Crystal, Case, Theory, Remark, Harmonic normal-mode frequency [cm-1]
α-cristobalite SiO₂(101) with a single-silanol density of 4.9 nm⁻², "gain peak (mostly the antisymmetric C-H stretch of CH3 bonded to N; the lower in wavenumber of 2 such) in the infrared difference spectrum (after less before, reacting groups only, field normal to the surface, 20 cm-1 line width) of the step Zr-O-H* + Hf(NMe2)4 → Zr-O-Hf(NMe2)3* + HNMe2 (earlier: ZrCl4 binds at O-H and loses Cl as HCl, then H2O replaces the grafted group's Cl with OH, releasing HCl (three times)), simulation cell of 1.6 nm²", r²SCAN+rVV10, such values missed their lab check in r2SCAN+rVV10; the product may have lower forms, 2977